First-principles data

With DFT-r2SCAN, we obtain for Cu_{La} in hexagonal La2O3 (space group P-3m1) (charge -2, atom: O with 1 Cu at 1.85 Å and 3 La at 2.39 to 2.46 Å, 1.8 Å from the defect) a Bader charge of O (ground state) of -1.31 e and a change in the Bader charge of O (from the perfect crystal) of 0.06 e.
With r2SCAN on r2SCAN+rVV10 geometries, we obtain for an O atom (in C7H5CoO2; bonded to C, and to Hf of the surface) of reacted CoCp(CO)2 (turned into C7H7CoNO2 (with NH2 from the slab, on Hf)) on aminated m-HfO2(001) with 3.8 bridging NH2/nm² and 3.8 bridging OH/nm² (adsorption density 0.95 nm⁻²) (remark: the surface is metastable, as it has a lower form; other products may be lower) a Bader charge of O (ground state) of -1.25 e, a Bader charge of O (with the core hole, counting its charge) of -0.76 e and an adsorbate's gain of Bader electrons with the core hole (which overstates the charge transfer) of 0.18.
With r2SCAN on r2SCAN+rVV10 geometries, we obtain for a surface O atom (bonded to H and Zr, and to Hf of the adsorbate; 0.2 Å above the adsorbate-free surface's top heavy atom) beside intact adsorbed Hf(MeCp)2Me(OMe) on hydroxylated monoclinic ZrO2(-111), with 4.5 bridging OH per nm² (coverage 0.75 per nm²) a Bader charge of O (ground state) of -1.32 e and a Bader charge of O (with the core hole, counting its charge) of -0.90 e.